First-principles data

Within r2SCAN+rVV10, CuAl2Sn2P5 [P21212] is found to have a calculated density of 3.93 g/cm^3, a decomposition energy (negative if stable) of 4 meV/atom and an atomisation energy per atom of 3.99 eV per atom. Within r²SCAN, Mg<sub>3</sub>TiO<sub>5</sub> [C2/m] is found to have a calculated density of 3.59 g/cm^3, a decomposition energy (negative if stable) of 63 meV/atom and an atomisation energy per atom of 5.73 eV per atom. Within r²SCAN, LaAu<sub>3</sub>C<sub>3</sub> [C2/m] is found to have a calculated density of 10.31 g/cm^3, a decomposition energy (negative if stable) of 46 meV/atom, an atomisation energy per atom of 5.69 eV per atom and a DOS at the Fermi level of 0.23 per eV per atom. bismuth trioxide [Pnma] was studied in r²SCAN, where its calculated density equals 9.33 g/cm^3, its decomposition energy (negative if stable) equals 49 meV/atom and its atomisation energy per atom equals 3.85 eV per atom. In the lab, Bi2O3 (P21/c) shows a cohesive energy of 1735.6 kJ/mol, or 3.5977 eV per atom (298 K, enthalpy of atomisation at 298.15 K). In the lab, Bi2O3 (monoclinic, P21/c) shows a density of 9200 kg/m³, or 9.2 g/cm³. Within r2SCAN+U, NiCr3O6 [Pc] is found to have a calculated density of 5.38 g/cm^3, a decomposition energy (negative if stable) of 29 meV/atom and a DOS at the Fermi level of 0.21 per eV per atom. Zn<sub>3</sub>HfPN<sub>5</sub> [P2<sub>1</sub>] was studied in r2SCAN+rVV10, where its calculated density equals 6.91 g/cm^3, its decomposition energy (negative if stable) equals 25 meV/atom and its atomisation energy per atom equals 4.75 eV per atom. Hf<sub>3</sub>V<sub>7</sub>CrAl [P3m1] was studied in r²SCAN, where its calculated density equals 8.31 g/cm^3, its decomposition energy (negative if stable) equals 105 meV/atom, its atomisation energy per atom equals 4.90 eV per atom and its DOS at the Fermi level equals 0.78 per eV per atom. Within r²SCAN, VMo [Fd-3m] is found to have a calculated density of 8.48 g/cm^3, a decomposition energy (negative if stable) of 24 meV/atom, an atomisation energy per atom of 5.26 eV per atom and a DOS at the Fermi level of 0.78 per eV per atom. Bi<sub>2</sub>NiO<sub>5</sub> [P2<sub>1</sub>/c] was studied in r2SCAN+U+rVV10, where its calculated density equals 9.00 g/cm^3 and its decomposition energy (negative if stable) equals 57 meV/atom. Within r2SCAN+U, monoclinic CaTiP2O6 [P21, no. 4] is found to have a calculated density of 3.17 g/cm^3 and a decomposition energy (negative if stable) of 75 meV/atom. Mo<sub>8</sub>Ge [R-3] (no spin) was studied in r²SCAN, where its calculated density equals 10.03 g/cm^3, its atomisation energy per atom equals 5.44 eV per atom and its DOS at the Fermi level equals 0.584 per eV per atom. Li2GeIrO6 [R3] was studied in r²SCAN, where its calculated density equals 6.71 g/cm^3, its decomposition energy (negative if stable) equals 94 meV/atom and its atomisation energy per atom equals 4.59 eV per atom. CaHfGe<sub>2</sub> [R-3m] was studied in r²SCAN, where its calculated density equals 6.41 g/cm^3, its decomposition energy (negative if stable) equals 254 meV/atom, its atomisation energy per atom equals 4.53 eV per atom and its DOS at the Fermi level equals 0.47 per eV per atom. Within r²SCAN, MnPdPt [Pm] is found to have a calculated density of 13.30 g/cm^3, a decomposition energy (negative if stable) of 21 meV/atom, an atomisation energy per atom of 4.85 eV per atom and a DOS at the Fermi level of 0.51 per eV per atom. Sc3Ir4 [I4/mmm] (no spin) was studied in r²SCAN, where its calculated density equals 13.18 g/cm^3, its atomisation energy per atom equals 6.59 eV per atom and its DOS at the Fermi level equals 0.361 per eV per atom. Within r²SCAN, MnTa$_4$C$_5$ [R$\bar{3}$m] is found to have a calculated density of 13.07 g/cm^3, a decomposition energy (negative if stable) of 76 meV/atom, an atomisation energy per atom of 7.80 eV per atom and a DOS at the Fermi level of 0.34 per eV per atom. Within r²SCAN, Li2MgNiO4 [I4/mmm] is found to have a calculated density of 4.07 g/cm^3, an atomisation energy per atom of 4.42 eV per atom and a DOS at the Fermi level of 0.409 per eV per atom. Within r²SCAN, SrFeAsO [Cmc2<sub>1</sub>] is found to have a calculated density of 4.74 g/cm^3, a decomposition energy (negative if stable) of 71 meV/atom and an atomisation energy per atom of 4.52 eV per atom. Within r²SCAN, Mn<sub>2</sub>VS<sub>4</sub> [Imma] is found to have a calculated density of 3.65 g/cm^3, a decomposition energy (negative if stable) of 26 meV/atom, an atomisation energy per atom of 4.34 eV per atom and a DOS at the Fermi level of 0.37 per eV per atom. PbSi<sub>6</sub> [R-3] was studied in r²SCAN, where its calculated density equals 4.01 g/cm^3, its decomposition energy (negative if stable) equals 155 meV/atom and its atomisation energy per atom equals 4.25 eV per atom. Within r²SCAN, CuGaAl<sub>2</sub>O<sub>5</sub> [P3m1] is found to have a calculated density of 4.99 g/cm^3, a decomposition energy (negative if stable) of 63 meV/atom and an atomisation energy per atom of 5.58 eV per atom. Rb<sub>2</sub>SrBeH<sub>6</sub> [P2<sub>1</sub>] was studied in r²SCAN, where its calculated density equals 2.74 g/cm^3 and its atomisation energy per atom equals 2.52 eV per atom. Within r²SCAN, LaCrS<sub>3</sub> [Pnma] is found to have a calculated density of 4.81 g/cm^3, a decomposition energy (negative if stable) of -21 meV/atom and an atomisation energy per atom of 5.06 eV per atom. Experiment gives LaCrS3 (triclinic) a density of 4.24 g/cm³ (single crystal, X-ray density). gray arsenic [R-3m] was studied in r2SCAN+rVV10, where its calculated density equals 5.70 g/cm^3, its decomposition energy (negative if stable) equals 0 meV/atom, its atomisation energy per atom equals 3.06 eV per atom and its DOS at the Fermi level equals 0.08 per eV per atom. Measurements on it find a density of 5.727 g/cm³ (α, 293 K) and a cohesive energy of 2.957 eV per atom.